Computed values

Crystal; Symmetry; Case; Method; Remark; Result
BeZn2Te3; -; (100) film, about 8 Å thick ({110} on the underlying cubic axes), with Se for the outermost Te; HISS; -; CBM depth below vacuum 3.17 eV
(100)-oriented tetragonal VPt7 surface; I4/mmm; 9.7 Å film; DFT-r2SCAN; -; vacuum work function 5.41 eV
ZrCu3; P63/mmc; (0001) surface, 8.4 Å film; DFT-r2SCAN; -; "mean nearest-neighbour distance 2.572 Å; distance between the top and bottom atomic planes of the slab 6.233 Å; smallest interatomic separation 2.516 Å"
AgAuC2N2S2; Cc; -; HSEsol; -; theoretical energy band gap 3.26 eV
Y2PtGa2; -; (010) film, about 8 Å thick (on the ordered crystal's own axes), with Al for the outermost Ga; DFT-r2SCAN; -; density of states N(E) averaged over approximately EF ± 0.2 eV 0.736 states/eV per atom
rhombohedral Cd7Se3Te4; R3m; substitutional As on the Te site (site 1 of 4), 1 in 12; DFT (LDA); doubtful; "total magnetization of the cell 0.000 μB; max. atomic spin moment ms 0.000 μB"
monoclinic Sn2WMo2S10; Cm; two-dimensional crystal, 1 layer; PBEsol+DMFT; -; "largest persistent d-electron local moment in the paramagnet 0.045 μB; largest instantaneous d-electron local moment 1.732 μB"
monoclinic ordered BiSbS1.5Te1.5; Pm; -; PBEsol+D3(BJ); -; theoretical energy band gap 0.19 eV
WTi3Mo2C6; C2/m; neutral C vacancy (next to 1 Mo, 3 Ti and 2 W), 36-atom cell; DFT-r2SCAN; -; "mean radial displacement of the defect's first coordination shell (positive outward) 0.100 Å; maximum change in position of a host atom 0.115 Å"
Sr2ZrAlO6; Fm-3m; neutral Zr-on-Sr antisite, 30-atom cell, from the pure elements; DFT-HSE06; doubtful: it includes the strain energy of another functional's geometry; E_f -5.45 eV
La5Ir2Zn5; -; (100)-oriented film, about 12 Å thick (on the ordered crystal's own axes), with Nd for the outermost La; DFT-PBEsol; -; "density of states N(E) averaged over approximately EF ± 0.2 eV 1.428 states/eV per atom; spin polarization P close to the Fermi level 41.79 %; max. atomic spin moment ms 3.462 μB"
ilmenite-type ZnSiO3; -; substitutional Mg on the Zn site, 1 in 14; DFT-HSE06; -; "a 4.742 Å; c 13.80 Å; ⟨d⟩ from the doped site to its 3 NNs 2.002 Å; per-atom volume change ΔV/V0 -0.181 %"